Simulation summary

compound	space group	system	measured	functional	remark	result
bismuth vanadate	Cmcm, no. 63	-	-	r2SCAN	-	formation energy per atom -2.09 eV/atom
Ca6AlSnO2	Fm-3m	-	-	MGGAC	-	theoretical band gap 0.00 eV
Ti2PtNiGe2	R3m, no. 160	-	-	r2SCAN	-	directionally averaged hole effective mass (harmonic mean) 0.922 mₑ; shear modulus (VRH average) 76.09 GPa; isotropic Young's modulus in the Voigt–Reuss–Hill (VRH) scheme 197.3 GPa; elastic tensor component C11 267.3 GPa; elastic tensor component C12 112.4 GPa
Mg2Cd3S4Se	Imm2, no. 44	-	-	HSE06	-	theoretical band gap 2.64 eV
Hg2Mg4S2Te3Se	Cm, no. 8	-	-	PBEsol	-	formation energy per atom -0.75 eV/atom
h-ditungsten trinitride	-	at a pressure of 1.5 GPa	-	HSE03	-	density of states within about 0.2 eV of the Fermi energy 0.297 states/eV per atom
HfZr2PtAu2Al3	Amm2, no. 38	-3% biaxial strain parallel to (001)	-	r2SCAN	-	density of states within about 0.2 eV of the Fermi energy 0.322 states/eV per atom; E_strain 28.32 meV/atom; avg. in-plane stress (+ = tension) -8.395 GPa
URuGa5	P4/mmm, no. 123	-	-	r2SCAN	-	magnetic moment per atom 0.00 μB per atom
plutonium(III) oxysulfide	P-3m1, no. 164	+0.8% [0001] uniaxial strain	-	PBEsol	without LO-TO splitting	highest-frequency Γ mode without LO–TO splitting 398 cm-1
Tb2O3	P-3m1	+2% biaxial strain in the (0001) plane, other dimensions held	-	PBEsol	-	shortest Tb–neighbor distance in the first coordination shell 2.241 Å
Ba3In2As2P2	Cm	+0.75% biaxial strain in the (001) plane	-	HSE06	-	unit cell dimension a 15.03 Å; lattice constant b 4.462 Å; c 10.47 Å; calculated density 4.976 g/cm³; mean nearest-neighbor separation 2.786 Å; shortest Ba–neighbor distance in the first coordination shell 3.115 Å
IrC4N2H4Br2	Cmmm, no. 65	-	-	HSE06	doubtful: a missing or small moment may come from starting with too little spin, or none	theoretical band gap 0.00 eV
CrPd9Ag2	P4/mmm, no. 123	ferromagnetic	-	r2SCAN	-	unit cell dimension a 3.944 Å; c 11.77 Å; calculated density 11.12 g/cm³; mean nearest-neighbor separation 2.759 Å
tin nitride	Pnma, no. 62	-	Sn3N4 (γ, spinel, Fd-3m): band gap = 1.55 eV	HSE06	-	theoretical min. direct gap 1.498 eV
TaNb2Cr4Mo	Pmmm, no. 47	-	-	optB86b-vdW	doubtful: it includes the strain energy of another functional's geometry	formation energy per atom 0.12 eV/atom
C3H5ClN2Se	P2_1/c, no. 14	-	-	OFR2	doubtful	directionally averaged hole effective mass (harmonic mean) 4.022 mₑ
HgCd2SSe2	Imm2, no. 44	-	-	r2SCAN	-	v_t (polycrystal) 1.567 km s⁻¹; Debye temperature (elastic) 173.5 K
HfTi2Zn3	P4/mmm, no. 123	-	-	HSEsol	-	lowest Γ-point phonon frequency excluding acoustic modes (imaginary reported as negative) 103.0 cm-1
Mn4TaNbO9	P3c1, no. 158	-	-	PET-OMat-S (machine-learned potential)	-	lowest Γ-point phonon frequency excluding acoustic modes (imaginary reported as negative) 59.76 cm-1
GaBPAs	R3m, no. 160	-	-	optB88-vdW	-	formation energy per atom -0.14 eV/atom
Cd3S2Se	P6_3mc, no. 186	at a pressure of 2 GPa	-	HSE06	-	theoretical band gap 1.85 eV
YAu4Li2	I4/mmm, no. 139	in the YAu4Ag2 lattice	-	r2SCAN	-	mean nearest-neighbor separation 2.822 Å; avg. NN distance at the Li site (10 neighbors) 2.848 Å
Li2MgSiS4	I-4, no. 82	+2% biaxial strain parallel to (001)	-	PBEsol	-	volume 20.2 Å3/atom
ZnMn2TiO6	R3, no. 146	+1.5% biaxial strain parallel to (0001)	-	revPBE0	-	theoretical band gap 3.39 eV
Ag2LiSbTe4	I-42m, no. 121	-	-	PET-OMAD-S+D3(BJ) (machine-learned potential)	-	bulk modulus B 37 GPa
Fe2PtAgNi4	P4/mmm	-	-	LDA	-	lowest Γ-point phonon frequency excluding acoustic modes (imaginary reported as negative) 123.8 cm-1
Ag2CdSiS3Te	Cm	-	-	HSE06	-	conduction-band effective mass 0.19 mₑ
Zr2CoIn8	P4/mmm, no. 123	-	-	PBEsol	without LO-TO splitting	highest-frequency Γ mode without LO–TO splitting 212 cm-1
SiSeS	Pccm, no. 49	-	-	HSE06+D3	-	theoretical band gap 3.10 eV
RhCo3C	Pm-3m	-	-	HSE06	-	magnetic moment per atom 1.40 μB per atom
YSeH	P-6m2, no. 187	-	-	HSE06	-	formation energy per atom -1.65 eV/atom
LaLu2Co2B2O3	I4/mmm, no. 139	-	-	r2SCAN+rVV10	-	density of states within about 0.2 eV of the Fermi energy 0.266 states/eV per atom